| crystal | space group | system | theory | remark | result | lab value |
|---|---|---|---|---|---|---|
| tetragonal BiF₄K | I4₁/amd | - | HSE06 hybrid DFT | - | calculated minimum direct band gap 6.199 eV; directional harmonic mean hole mass ⟨1/m_h*⟩⁻¹ 2.609 m₀; modulus of rigidity (Hill average) 25.72 GPa; Young's modulus E in the Hill approximation 68.03 GPa; elastic stiffness c11 91.12 GPa; elastic stiffness c12 45.09 GPa | - |
| orthorhombic LiNaNb₂O₆ | Pmm2 | - | TPSSh | - | calculated minimum direct band gap 2.937 eV | - |
| gallium phosphide | - | - | HSE06 hybrid DFT | - | calculated minimum direct band gap 2.874 eV | smallest direct gap 2.78 eV (zincblende, 300 K) |
| trigonal yttrium oxyselenide | P3̄m1 | (0001) biaxial strain, ε = +1.2% | LDA (VWN) | - | calculated minimum direct band gap 2.359 eV | - |
| orthorhombic Ge₃O₈Ti | Pmmm | constrained to the Ge₃SiO₈ lattice | DFT (PBEsol) | doubtful: two programs disagree under PBEsol | calculated minimum direct band gap 1.497 eV | - |
| CsSrIrH6 | F-43m | on the lattice of CsBaIrH6 | DD-r2SCANH | - | calculated minimum direct band gap 5.622 eV | - |
| orthorhombic ordered In₀.₇₅Ga₀.₂₅Sb | Amm2 | - | r2SCANh | - | calculated minimum direct band gap 0.294 eV | - |
| cubic F₆PdSr | Fm3̄m | constrained to the CaPdF₆ lattice | DD-RSH-CAM | - | calculated minimum direct band gap 9.255 eV | - |
| CsLaO2 | P63/mmc | - | RS-DDH | - | calculated minimum direct band gap 4.947 eV | - |
| monoclinic Ag₂CdSe₃SiTe | Cm | (100)-plane biaxial strain: +3%, cell clamped out of plane | r2SCAN meta-GGA | - | calculated minimum direct band gap 0.640 eV | - |
| cubic GeIrMgSc | F4̄3m | - | HSE06 hybrid DFT | - | calculated minimum direct band gap 1.210 eV | - |
| cubic CsRbTe | F4̄3m | - | RS-DDH | - | calculated minimum direct band gap 3.730 eV | - |
| orthorhombic Al₃Bi₂Ga₃P₄ | Pmm2 | constrained to the Ga₃Al₃P₄Sb₂ lattice | DD-RSH-CAM | - | calculated minimum direct band gap 0.807 eV | - |
| Cu3N | Pm-3m | +1.5% uniaxial strain along [111] | OFR2 | doubtful: the gap is so narrow that the bands may be crossed or inverted | calculated minimum direct band gap 0.574 eV | Cu3N (Pm-3m): smallest direct gap 1.77 eV (direct Tauc gap, N-rich film sputtered in N2+Ar at 3.5 Pa, surface oxidised, transmission) |
| tetragonal MgO₂Sn | I4mm | (100) biaxial strain, ε = +1% | HLE17 | - | calculated minimum direct band gap 2.973 eV | - |
| Tl2Ga3P3S3 | Pm | - | DD-RSH-CAM | - | calculated minimum direct band gap 1.669 eV | - |
| orthorhombic beryllium silicon nitride | Pna2₁ | - | r2SCAN meta-GGA | - | calculated minimum direct band gap 5.962 eV | - |
| As2Se3 | P-3m1 | +0.8% biaxial strain in the (0001) plane | HSE06+D3 | - | calculated minimum direct band gap 1.005 eV; E(ε) − E(0) 1.179 meV atom⁻¹; mean in-plane stress (negative in compression) 1.050 GPa | unstrained As2Se3 (phase not stated): smallest direct gap 2.0 eV (single crystal, 300 K, optical absorption) |
| monoclinic Al₂Ge₂O₇ | C2/m | - | HSE06 hybrid DFT | - | calculated minimum direct band gap 5.833 eV | - |
| trigonal Cd₂Mg₂S₃Se | P3m1 | - | GW (G0W0@r2SCAN) | - | calculated minimum direct band gap 2.713 eV | - |
| cubic NaRbTe | F4̄3m | - | r2SCAN+rVV10 | - | calculated minimum direct band gap 2.363 eV | - |
| hexagonal cadmium selenide | - | (112̄0) biaxial strain, ε = -0.8% | mBJ | - | calculated minimum direct band gap 1.963 eV | unstrained CdSe (hexagonal, P63mc): band gap 1.7 eV |
| Li3PS4 | I-42m | - | HSE06 hybrid DFT | - | calculated minimum direct band gap 4.044 eV | - |
| monoclinic BrClI₂Rb₂ | Cm | [001], [010] shear strain component = +3.38% | B1WC | - | calculated minimum direct band gap 3.051 eV | - |